When Cu3Rh2 (R-3m) (fixed Au2Cu3 cell) is calculated with LDA (VWN), the density of states N(E) averaged over approximately EF ± 0.2 eV is 1.273 states/eV per atom, the spin polarization ratio near the Fermi energy is -43.44 % and the maximum local spin moment is 0.737 μB.
When Zn3Sc4Si (R-3m) is calculated with DFT-LDA, the density of states N(E) averaged over approximately EF ± 0.2 eV is 0.715 states/eV per atom.
We ran vdW-DF2 on Sn2CuAu2Ni (Immm) and found that its density of states N(E) averaged over approximately EF ± 0.2 eV is 0.559 states/eV per atom.
When Ti3Cu4Sn2 (P-62m) is calculated with DFT-LDA, the density of states N(E) averaged over approximately EF ± 0.2 eV is 0.570 states/eV per atom.
When IrPt2Si3 (P4/mmm) is calculated with r2SCAN-L, the density of states N(E) averaged over approximately EF ± 0.2 eV is 0.445 states/eV per atom.
When Zn3Hf (Pm-3m) is calculated with DFT-LDA, the density of states N(E) averaged over approximately EF ± 0.2 eV is 0.620 states/eV per atom and the average vF is 4.688 10⁵ m/s.
When Ni2Al2Ge (P-3m1) is calculated with BEEF-vdW, the density of states N(E) averaged over approximately EF ± 0.2 eV is 0.272 states/eV per atom.
When Pd2Nb3 (I4/mmm) (ε_biax = +3% in the (001) plane, all other strains zero) is calculated with r2SCAN-L, the density of states N(E) averaged over approximately EF ± 0.2 eV is 0.891 states/eV per atom.
We ran r2SCAN meta-GGA on Al5TaTi2 (I4/mmm) and found that its density of states N(E) averaged over approximately EF ± 0.2 eV is 0.569 states/eV per atom, its polycrystalline shear modulus in the Voigt-Reuss-Hill approximation is 84.41 GPa, its modulus of elasticity (Hill average) is 208.4 GPa, its elastic stiffness c11 is 203.2 GPa, its elastic stiffness c12 is 103.7 GPa and its elastic stiffness c13 is 86.48 GPa.
When Pt6AuAs (Fm-3m) is calculated with SCAN+rVV10, the density of states N(E) averaged over approximately EF ± 0.2 eV is 0.873 states/eV per atom.
We ran LAK on AlNi2 (Cmc2_1) and found that its density of states N(E) averaged over approximately EF ± 0.2 eV is 0.718 states/eV per atom.
We ran optB86b-vdW on lutetium monoxide (P6_3/mmc) and found that its density of states N(E) averaged over approximately EF ± 0.2 eV is 0.294 states/eV per atom and its average vF is 4.380 10⁵ m/s.